Simulation summary

CoSSe2Y4 (P2/m, monoclinic) was studied in r²SCAN, where its net spin moment equals 0.00 Bohr magnetons per atom.